With r²SCAN+D3(BJ), we obtain for Cu2Te in P21/c, No. 14 a bulk modulus B0 of 80 GPa.

With DFT (PBEsol), we obtain for MgCd2Te3 in Cc (-0.5% uniaxial strain along [010]) an electron band mass of 0.10 mₑ.

With r2SCAN meta-GGA, we obtain for Ti5NbC3 in P31m, No. 157 an atomic volume of 13.3 Å³ per atom.

Calculations on MnAl in P4/mmm (+3% uniaxial strain along [110], other dimensions held) with PBEsol+DMFT yield a computed band gap of 0.00 eV.

Calculations on Bi2AlS4I in C2/m, No. 12 (+2% biaxial strain in the (001) plane, other dimensions held) with r2SCAN meta-GGA yield a computed minimum direct band gap of 1.714 eV.

With HSE06 hybrid DFT, we obtain for Au2NiSn in P4/mmm, No. 123 an elastic-constant Debye temperature TD of 150.2 K.

Calculations on Nb2Co3Al in P4/mmm, No. 123 (+1.5% biaxial strain in the (110) plane) with r2SCAN meta-GGA yield a DOS within ~0.2 eV of EF of 0.823 states/eV per atom, an E(ε) − E(0) of 4.502 meV atom⁻¹ and an average in-plane normal stress (+ tensile, − compressive) of 3.890 GPa.

Calculations on NiPtCu6 in P4/mmm, No. 123 with DFT (PBEsol) yield a DOS within ~0.2 eV of EF of 0.508 states/eV per atom.

Calculations on Al2Se3S2 in Cm (+2% uniaxial strain along [010], other dimensions held) with r2SCAN meta-GGA yield a harmonic average of the effective mass of holes over crystal directions of 3.183 mₑ, an E(ε) − E(0) of 2.927 meV atom⁻¹ and a σ (uniaxial, tension positive) of 2.026 GPa.

With DFT (PBEsol), we obtain for MgBe3Se4 in P-43m, No. 215 a lowest zone-center optical phonon frequency (negative if imaginary) of 105.2 cm⁻¹, a ⟨ε∞⟩ of 5.793, a direction-averaged n(0) of 2.407 and a birefringence n∥ − n⊥ relative to the optic axis of 0.000.

With PET-OMAD-S (machine-learned potential), we obtain for Ag12In3Bi in Im-3m, No. 229 (-3.6% uniaxial strain along [001]) an E(ε) − E(0) of 2.074 meV atom⁻¹ and a σ (uniaxial, tension positive) of -0.830 GPa.

Calculations on ordered Zr2FePtSb0.5As1.5 in C2, No. 5 with HSE06 hybrid DFT yield a computed band gap of 1.49 eV.

Calculations on monoclinic Ga2S3 in Cc (+2.4% biaxial strain in the (001) plane) with HSE06 hybrid DFT yield a largest Ga–ligand distance in the first coordination shell of 2.352 Å and a strain perpendicular to the (001) plane of -0.316 %.

With r²SCAN+D3(BJ), we obtain for Li2TeCl6 in P-31m, No. 162 (+3% uniaxial strain along [1-100]) an atomic volume of 23.2 Å³ per atom.

With rev-vdW-DF2, we obtain for Sn3HfS3Se5 in P3m1, No. 156 (-1% biaxial strain in the (0001) plane) an atomic volume of 24.5 Å³ per atom.

Calculations on Mg2LaNi in Cmcm, No. 63 with BEEF-vdW yield a DOS within ~0.2 eV of EF of 0.619 states/eV per atom.

With DFT (PBEsol), we obtain for BaAlBO3F2 in P63/m, No. 176 (at 4 GPa) an electron band mass of 0.45 mₑ.

With HSE06 hybrid DFT, we obtain for NaHg2GaS4 in I-42m, No. 121 (+0.75% biaxial strain in the (001) plane) a computed minimum direct band gap of 1.702 eV, a harmonic average of the effective mass of holes over crystal directions of 0.430 mₑ, an E(ε) − E(0) of 0.332 meV atom⁻¹ and an average in-plane normal stress (+ tensile, − compressive) of 0.324 GPa.

With HSE06 hybrid DFT, we obtain for Fr2CuCl5 in P4/mmm, No. 123 (-1.5% biaxial strain in the (001) plane) (remark: doubtful: the k-mesh, or the interpolation on it, may be too coarse) a net magnetization of 0.06 μB/atom.

With PET-OMat-S (machine-learned potential), we obtain for MgHg2Be2Te5 in I-4m2, No. 119 an atomic volume of 30.2 Å³ per atom.

Calculations on Mg2Ta2O7 in C2/m, No. 12 with SevenNet-0 (machine-learned potential) yield a VRH shear modulus G of 32.25 GPa, an aggregate Young's modulus Y (VRH) of 87.28 GPa, a νH of 0.353, a polycrystalline longitudinal sound velocity of 5.026 km s⁻¹, a polycrystalline shear wave velocity of 2.394 km s⁻¹ and an elastic-constant Debye temperature TD of 332.5 K.

Calculations on LiBi2NbO6 in R3, No. 146 with DFT (PBEsol) (remark: doubtful) yield a harmonic average of the effective mass of holes over crystal directions of 2.023 mₑ.

With HSE06 hybrid DFT, we obtain for ordered Rb0.5K0.5C in Pmm2, No. 25 a configurational energy (Pmmn ordering taken as zero) of 33.16 meV atom⁻¹.

Calculations on ZrSc5AlAs2 in Amm2, No. 38 with PET-MAD-S 1.6 (machine-learned potential) (remark: without LO-TO splitting) yield an ω_max(Γ) of 377 cm⁻¹.

With DFT (PBEsol), we obtain for FeNi8Cu2 in C2/m, No. 12 a lattice constant a of 12.58 Å, a unit-cell edge length b of 3.489 Å, a c-axis lattice parameter of 5.512 Å, a mass per unit volume of 9.285 g/cc, a mean nearest-neighbour (NN) spacing of 2.445 Å and a lattice angle β of the conventional cell of 105.3 degrees.

With r²SCAN+rVV10, we obtain for Pb2SeBr2 in R-3m, No. 166 (-3.6% uniaxial strain along [1-100]) an atomic volume of 32.3 Å³ per atom.

With HSE12s, we obtain for C10H7N3 in P-1, No. 2 (+2.4% biaxial strain in the (010) plane, other dimensions held) a computed minimum direct band gap of 3.151 eV.

With PET-MAD-S 1.6 (machine-learned potential), we obtain for B2PAs in I-42d, No. 122 (+1.6% uniaxial strain along [001]) an E(ε) − E(0) of 2.539 meV atom⁻¹ and a σ (uniaxial, tension positive) of 4.094 GPa.

Calculations on NbPdSi in Pnma, No. 62 (+1% uniaxial strain along [100]) with PBEsol+DMFT yield a largest persistent d-electron local moment in the paramagnet of 0.109 μ_B, a largest unscreened (instantaneous) d-shell local moment of 1.741 μ_B and a ratio of the quasiparticle effective mass to the band mass of 1.102.

Calculations on Fe7Pb in I4/mmm, No. 139 with HISS yield a DOS within ~0.2 eV of EF of 0.330 states/eV per atom, a spin polarization P close to the Fermi level of -30.58 % and a largest local magnetic moment (spin contribution) of 3.211 μ_B.

Calculations on Mn3Co3Ni2 in Immm, No. 71 (+2% biaxial strain in the (100) plane) with r2SCAN meta-GGA yield a DOS within ~0.2 eV of EF of 1.063 states/eV per atom, a spin polarization P close to the Fermi level of 3.64 % and a largest local magnetic moment (spin contribution) of 3.197 μ_B.

With r²SCAN+rVV10, we obtain for Ge2BiSc3Te8 in Pm (+1.5% uniaxial strain along [010], other dimensions held) a mean nearest-neighbour (NN) spacing of 2.881 Å, a shortest bond length from Te to its first coordination sphere of 2.796 Å and a largest Te–ligand distance in the first coordination shell of 3.371 Å.